Within r2SCAN meta-GGA, Nb2PdSn in P4/mmm is found to have a Nb–Nb nearest-neighbor distance of 2.80 Å and a first-neighbor distance r(Pd–Sn) of 2.80 Å.
The 193Ir Mössbauer resonance in La2IrSn2 in C2/m, #12 was studied in r2SCAN meta-GGA, where its isomeric shift of iridium referred to Ir metal equals 0.81 mm/s.
Within r2SCAN+rVV10, K2Sc2HfSe6 in C2/m, #12 is found to have an absolute value of the nuclear quadrupole coupling constant of scandium of 1.32 MHz, a highest pure quadrupole resonance frequency of scandium of 0.273 MHz, a Vzz at the Hf nucleus of 1.35 ×10²¹ V/m², a Hf quadrupolar asymmetry parameter ηQ of 0.81, an absolute value of the nuclear quadrupole coupling constant of hafnium of 110 MHz and a highest pure quadrupole resonance frequency of hafnium of 22.0 MHz.
Within r2SCAN meta-GGA, Pd4Pt5Ge4 in I4/m, #87 is found to have an imaginary part of the interband dielectric function at 0.5 eV of 77, an imaginary part of the interband dielectric function at 0.75 eV of 52, an imaginary part of the interband dielectric function at 1 eV of 38, an imaginary part of the interband dielectric function at 1.25 eV of 33, an imaginary part of the interband dielectric function at 1.5 eV of 24 and an imaginary part of the interband dielectric function at 2 eV of 16.
Within r2SCAN meta-GGA, CuSbTeO6 in P-31c, #163 is found to have a theoretical band gap including spin-orbit coupling of 0.00 eV.
Hf2V3Ir in R-3m, #166 was studied in r2SCAN meta-GGA, where its electron occupation of the 5d subshell per hafnium atom equals 3.1, its barycentre of the filled part of the Hf 5d band referenced to the Fermi energy equals -1.78 eV, its electron occupation of the 3d subshell per vanadium atom equals 3.9, its barycentre of the filled part of the V 3d band referenced to the Fermi energy equals -1.48 eV, its electron occupation of the 5d subshell per iridium atom equals 7.8 and its barycentre of the filled part of the Ir 5d band referenced to the Fermi energy equals -3.80 eV.
Within HSE06 hybrid DFT, Sb8S3 in R-3m, #166 is found to have a theoretical band gap including spin-orbit coupling of 0.00 eV.
Within r2SCAN+rVV10, TaH6C2O2Br3 in P-1, #2 is found to have a m*_DOS (electrons) of 17 m_0, a 300 K effective density of conduction-band states NC of 1.7e+21 cm⁻³, an energy difference between the first and second conduction bands of 0.00 eV, an effective mass of a hole (m*h) of 9.1 m_0, an effective hole mass for density of states calculations of 8.2 m_0 and a hole effective density of states (Nv) at 300 K of 5.9e+20 cm⁻³.
Pb2MnOsO8 in Cmmm was studied in r2SCAN meta-GGA, where its atomic volume equals 12.4 A^3/atom.
MnSe2O5 in Pbcn, #60 was studied in r2SCAN+U, where its average volume of manganese atoms by Bader partitioning equals 10.3 Å³, its average volume of selenium atoms by Bader partitioning equals 14.7 Å³ and its average volume of oxygen atoms by Bader partitioning equals 15.1 Å³.
Within r2SCAN meta-GGA, Y3CuAl4 in Pmmn is found to have an imaginary part of the interband dielectric function at 3 eV of 12 and an imaginary part of the interband dielectric function at 5 eV of 7.4.
Within r2SCAN+rVV10, C5H9NO2PbS in P21, #4 is found to have a formation energy per atom of -0.40 eV atom⁻¹.